Simulation summary

Compound  Symmetry  System  Theory  Remark  Result
ordered AlP0.5As0.5  R3m  (11-20) surface, 7.9 Å film  PBE  -  surface energy 0.77 J/m²
CaPd2As2  -  (100) film, about 9 Å thick (on the ordered crystal's own axes), with Sb for the outermost As  r2SCAN  -  work function 4.28 eV
W2MoSi6  C222  (001) surface, 19.8 Å film  SCAN  doubtful: it includes the strain energy of another functional's geometry  surface energy 2.22 J/m²
ZrNiGeSi  Pm  -  PBEsol  -  density of states within about 0.4 eV of the Fermi level 0.527 states/eV per atom